r2SCAN+rVV10 predicts that the reaction O-H* + HfCl4 → O-HfCl3* + HCl at a full inhibitor layer of 1,2,4-triazole (bound by triazole + OH* → C2H2N3* + H2O; 4.2 per nm²), less one molecule per cell, on amorphous HfO2 film surface with an areal OH density of 6.7/nm² (1.19 nm² surface unit cell) (remark: an unconfirmed saddle; one patch of a glass that a learned potential made) has a q_Bader of the reacting Hf atom at the transition state of 2.47 e and a q_Bader of the reacting Cl atom at the transition state of -0.40 e.
r2SCAN+rVV10 gives the reaction Hf(NMe2)4 → Hf(NMe2)3* + NMe2* (Hf(NMe2)4 = tetrakis(dimethylamido)hafnium) at a full inhibitor layer of pentanenitrile (bound by BuCN → C5H8N* + ½ H2; 2.5 per nm²) on Ru(0001) (clean surface) (1.57 nm² surface unit cell) (remark: an unconfirmed saddle; the inhibitors move aside, over an unknown barrier) a q_Bader of the reacting Hf atom at the transition state of 2.36 e and a q_Bader of the reacting N atom at the transition state of -1.17 e.
r2SCAN+rVV10 gives the reaction Hf(OiPr)4 → Hf(OiPr)3* + OiPr* (Hf(OiPr)4 = tetraisopropoxohafnium) at a full inhibitor layer of aniline (bound by aniline → C6H6N* + ½ H2; 2.7 per nm²) on W(110) (clean surface) (1.48 nm² surface unit cell) a q_Bader of the reacting Hf atom at the transition state of 2.60 e and a q_Bader of the reacting O atom at the transition state of -1.21 e.